With PET-MAD-S 1.6 (machine-learned potential), we obtain for CdGeBi2 (P-4m2) a formation enthalpy of 0.19 eV atom⁻¹.